Computed values

Bi2InSbS2Te4 (space group Pm), sheet, 3 layers by HSE06@PBE (remark: doubtful) -> valence band maximum below the vacuum level 4.96 eV